When Ba<sub>2</sub>SnF<sub>6</sub> (barium tin fluoride) in Immm is calculated with MS0, the hole eff. mass (directional harmonic avg.) is 2.647 m_0. When CaMg<sub>2</sub>CdO<sub>4</sub> (calcium magnesium cadmium oxide) in Cmmm is calculated with WC, the hole eff. mass (directional harmonic avg.) is 0.875 m_0. We ran r²SCAN on PbHgSSe in P6<sub>3</sub>mc and found that its hole eff. mass (directional harmonic avg.) is 0.602 m_0. When YScAlN<sub>3</sub> (yttrium scandium aluminum nitride) in P3m1 is calculated with DFT-LDA (remark: doubtful: the gap is so narrow that the bands may be inverted), the hole eff. mass (directional harmonic avg.) is 0.421 m_0.